transition-state theory on r²SCAN+rVV10 gives the etch step (*N)2SiF2 + HF(g) + HF(g) → (*N)SiF3 + *NH + HF(g) (HF breaking the Si-N back bond, with a second HF as the proton's relay; once the site has reacted with 1 HF) on amorphous Si3N4 surface terminated with 4.3 NH2 and 4.3 NH per nm² (at the Si that starts bonded to F at 1.59, F at 1.60, N at 1.71 and N at 1.73 Å, whose 1.71 Å bond breaks, 1.16 nm² cell) (remark: this method missed its lab check on barriers; a higher saddle may lie on the way; a proton is already shared or passed in the adsorbed state; its edge-sharing tetrahedra may be unusually reactive; one patch of a glass that a learned potential made; one site of one small amorphous model; the surface is metastable, as it has a lower form) a log10 of the elementary-step rate constant in s⁻¹ from the adsorbed state at T = 25 °C of -6.8, a log10 of the elementary-step rate constant in s⁻¹ from the adsorbed state at T = 250 °C of 1.6 and a log10 of the elementary-step rate constant in s⁻¹ from the adsorbed state at T = 600 °C of 6.0. transition-state theory on ωB97M-V//r²SCAN+rVV10 predicts that the reaction O-Sb(OEt)2* → O-Sb(OH)(OEt)* + CH2=CH2 (alkene elimination; following O-H* + Sb(OEt)3 → O-Sb(OEt)2* + EtOH; the grafted Sb is bonded to one O of the surface) on hydroxylated α-cristobalite SiO2(101) with 4.9 single silanols per nm² (1.63 nm² cell) (remark: not checked against measurements) has a log10[k(100 °C)/s⁻¹] of -18.4, a log10[k(200 °C)/s⁻¹] of -11.8, a log10[k(300 °C)/s⁻¹] of -7.5 and a log10[k(400 °C)/s⁻¹] of -4.4. transition-state theory on rev-vdW-DF2//r²SCAN+rVV10 gives the reaction O-H* + InEt3 → O-InEt2* + C2H6 (first ligand exchange) on hydroxylated α-Al2O3(0001) slab carrying 15.3 bridging OH groups per square nanometre (1.37 nm² cell) (remark: r2SCAN+rVV10 missed its lab check on barriers) a log10 surface reaction rate constant (s⁻¹, from the adsorbed state, 100 °C) of 0.8, a log10 surface reaction rate constant (s⁻¹, from the adsorbed state, 200 °C) of 3.3, a log10 surface reaction rate constant (s⁻¹, from the adsorbed state, 300 °C) of 5.0 and a log10 surface reaction rate constant (s⁻¹, from the adsorbed state, 400 °C) of 6.1. transition-state theory on r²SCAN+rVV10 predicts that the reaction WF6 → WF5* + F* (dissociative adsorption) on InP(110) surface, no adsorbates or surface termination groups (1.47 nm² cell) (remark: this method missed its lab check on barriers) has a log10 k_ads→TS (k in s⁻¹) at 300 °C of 5.3 and a log10 k_ads→TS (k in s⁻¹) at 400 °C of 6.4. transition-state theory on rev-vdW-DF2//r²SCAN+rVV10 predicts that the reaction O-H* + WF6 → O-WF5* + HF (first ligand exchange) on hydroxylated monoclinic ZrO2(001), with 7.5 bridging OH per nm² (1.07 nm² cell) (remark: r2SCAN+rVV10 missed its lab check on barriers) has a log10 surface reaction rate constant (s⁻¹, from the adsorbed state, 400 °C) of 6.6. transition-state theory on HSE06-D3(BJ)//r²SCAN+rVV10 predicts that the etch step (*Ge)GeH2F → *GeH + GeHF(g) (GeHF leaving) on Ge(111) with a monolayer of H (one on each outermost Ge atom) (1.25 nm² cell) (remark: r2SCAN+rVV10 missed its lab check on barriers; the products lie above the transition state) has a barrier-crossing rate constant at 25 °C, expressed as log10(k/s⁻¹) of -14.9, a barrier-crossing rate constant at 250 °C, expressed as log10(k/s⁻¹) of -2.9 and a barrier-crossing rate constant at 600 °C, expressed as log10(k/s⁻¹) of 3.5. transition-state theory on HSE06-D3(BJ)//r²SCAN+rVV10 predicts that the reaction SnCl3* → SnCl2* + Cl* (decomposition of an adsorbed fragment; the group's Cl moves to a surface Si atom that is three or more bonds from its site, and its Sn atom bonds to a surface Si atom that is three or more bonds from its site) at neighbouring atoms of two dimers in one row (Si-SnCl3 and Si-Cl) on otherwise clean Si(001)-2×1 (2.36 nm² cell) (remark: r2SCAN+rVV10 missed its lab check on barriers; a state with two lone dangling bonds may have a lower, spin-polarized form; its electronic state is in doubt; the surface rearranged as it relaxed) has a lg(k/s⁻¹) for passage through the transition state at 400 °C of 7.7, a lg(k/s⁻¹) for passage through the transition state at 600 °C of 8.8, a lg(k/s⁻¹) for passage through the transition state at 800 °C of 9.5 and a lg(k/s⁻¹) for passage through the transition state at 1000 °C of 9.9. transition-state theory on RPBE//r²SCAN+rVV10 predicts that the reaction WF5* → WF4* + F* (further dissociation; following WF6 → WF5* + F*; the grafted W is bonded to one Pt of the surface) on bare Pt(111) facet (1.07 nm² cell) (remark: not checked against measurements; its electronic state is in doubt) has a log10[k(100 °C)/s⁻¹] of -3.2, a log10[k(200 °C)/s⁻¹] of 0.1, a log10[k(300 °C)/s⁻¹] of 2.1 and a log10[k(400 °C)/s⁻¹] of 3.6. transition-state theory on RPBE//r²SCAN+rVV10 predicts that the etch step *NH2 + *NH → *N + NH3(g) (NH3 forming from NH2 and a neighbouring NH; once the site has reacted with 3 HBr) on uncovered GaN (10-10) crystal face (0.99 nm² cell) (remark: not checked against measurements; the initial surface may have a lower form) has a barrier-crossing rate constant at 25 °C, expressed as log10(k/s⁻¹) of -33.5, a barrier-crossing rate constant at 250 °C, expressed as log10(k/s⁻¹) of -13.1 and a barrier-crossing rate constant at 600 °C, expressed as log10(k/s⁻¹) of -2.2. transition-state theory on r²SCAN+rVV10 gives the reaction BH3(g) → BH2* + H* (dissociative adsorption) at the two atoms of one dimer (bare Si and bare Si) on 2×1-reconstructed 3C-SiC(001) surface, otherwise fully H-terminated (1.52 nm² cell) (remark: this method missed its lab check on barriers) a log10 k_ads→TS (k in s⁻¹) at 1100 °C of 11.9, a log10 k_ads→TS (k in s⁻¹) at 1350 °C of 12.0 and a log10 k_ads→TS (k in s⁻¹) at 1600 °C of 12.1. transition-state theory on r²SCAN+rVV10 gives the reaction Ga(C2H5)3(g) + NH2* → NH(Ga(C2H5)2)* + C2H6(g) (exchange with a surface group; the two bonds swap partners) at a surface Al atom on otherwise clean AlN(10-10) surface (a neighbouring N bears H, 1.23 nm² cell) (remark: not checked against measurements; crowded by its periodic images) a log10 k_ads→TS (k in s⁻¹) at 1100 °C of 7.0, a log10 k_ads→TS (k in s⁻¹) at 1350 °C of 7.9 and a log10 k_ads→TS (k in s⁻¹) at 1600 °C of 8.7. transition-state theory on RPBE//r²SCAN+rVV10 predicts that the reaction CH3* → CH2* + H* (decomposition of an adsorbed fragment; the group's H moves to a surface N atom that is three or more bonds from its site, and its C atom bonds to a surface In atom that is two bonds from its site) at two bonded surface atoms (In-CH3 and N-H) on otherwise clean InN(11-20) (1.40 nm² cell) (remark: r2SCAN+rVV10 missed its lab check on barriers) has a log10[k(400 °C)/s⁻¹] of 3.4, a log10[k(550 °C)/s⁻¹] of 5.1 and a log10[k(700 °C)/s⁻¹] of 6.3.